Simulation summary

Mg5Rh2(10-11) surface (P6_3/mmc, No. 194), Mg termination above 2 Rh by r2SCAN → work function 3.65 eV
BiSc6S4 (Cmcm), (130) surface, ending in half a plane of Bi over Sc by r2SCAN → work function 3.10 eV
LuPt2Si2 (P4/nmm), (100) surface, ending in LuPt2Si2 over LuPt2Si2 by r2SCAN → work function 4.45 eV
Pd8In2Se(100) surface (P4/mmm, No. 123), Pd5Se termination above Pd3In2 by r2SCAN → work function 4.80 eV
Co4ZnSi3(01-12) surface (R3, No. 146), CoSi termination above Co by r2SCAN → work function 4.50 eV
Sc2MgTi(100) surface (P4/mmm, No. 123), 2 Sc termination above MgTi by r2SCAN → work function 3.00 eV
Ti3VC3 (Cmcm), (110) surface, ending in half a plane of TiC over TiC by r2SCAN → work function 3.58 eV
Hf3InB(110) surface (Pm-3m, No. 221), HfInB termination above 2 Hf by r2SCAN → work function 4.33 eV
TaNb2B4(011) surface (Immm, No. 71), Nb termination above Ta by r2SCAN → work function 4.09 eV
alpha-WB (I41/amd), (001) surface, ending in B over W by r2SCAN → work function 4.56 eV
AgGeSiP3(001) surface (Cm, No. 8), Ag termination above P by r2SCAN → work function 5.08 eV
SrMg2InGe(101) surface (I4mm, No. 107), Mg termination above In by r2SCAN → work function 3.53 eV
Fe7SnN2(101) surface (P4/mmm, No. 123), FeSn termination above Fe2N by r2SCAN → work function 4.25 eV
CaRh2Si2(103) surface (I4/mmm, No. 139), Rh termination above Si by r2SCAN → work function 3.96 eV
SrNi2Sn2(101) surface (P4/nmm, No. 129), 2 Sr termination above NiSn by r2SCAN → work function 2.19 eV
PtAg3 (Pm-3m), (100) surface, ending in PtAg over 2 Ag by r2SCAN → work function 5.01 eV